P on O's site in α-Al2O3 (space group R-3c) (charge 0, spin 1/2, about C2 symmetry, nucleus: O with 4 Al at 1.85 to 1.95 Å, 2.95 Å from the atom with the most spin, mean of 2 alike) was studied in HSE06, where its oxygen-17 hyperfine interaction tensor eigenvalue closest to zero equals -5.41 MHz, its intermediate-magnitude principal value of the ¹⁷O hyperfine tensor equals -5.44 MHz, its largest-magnitude principal value of the ¹⁷O hyperfine tensor equals -12.5 MHz and its A_iso^core(¹⁷O) equals 1.62 MHz. Within HSE06, an interstitial titanium atom in monoclinic HfO2 (space group #14) (charge +1, spin 1/2, about Ci symmetry, nucleus: O with 4 Hf at 2.15 to 2.29 Å, 3.13 Å from the atom with the most spin, mean of 2 alike) is found to have an oxygen-17 hyperfine interaction tensor eigenvalue closest to zero of -8.29 MHz, an intermediate-magnitude principal value of the ¹⁷O hyperfine tensor of -8.44 MHz, a largest-magnitude principal value of the ¹⁷O hyperfine tensor of -18.0 MHz and an A_iso^core(¹⁷O) of 2.25 MHz. Within HSE06, a nitrogen-on-oxygen substitution neighboring an aluminum-on-silicon substitution in alpha-quartz SiO2 (charge 0, spin 1, about C1 symmetry, nucleus: O with 2 Si at 1.59 to 1.62 Å, 2.68 Å from the atom with the most spin) is found to have an oxygen-17 hyperfine interaction tensor eigenvalue closest to zero of 1.59 MHz, an intermediate-magnitude principal value of the ¹⁷O hyperfine tensor of 2.85 MHz, a largest-magnitude principal value of the ¹⁷O hyperfine tensor of -6.79 MHz and an A_iso^core(¹⁷O) of 2.73 MHz.